Simulation summary

Q: What does DFT (r2SCAN) give for RbBaN₃H₆ (#15)?
A: The density-of-states mass of conduction electrons is 0.47 m_e, the effective density of states in the conduction band at 300 K is 8e+18 per cm³, the energy of the next conduction band above the lowest one is 1.79 eV, the effective mass of a hole (m*_h) is 5.1 m_e, the hole DOS effective mass is 6.3 m_e and the N_v at 300 K is 3.9e+20 per cm³.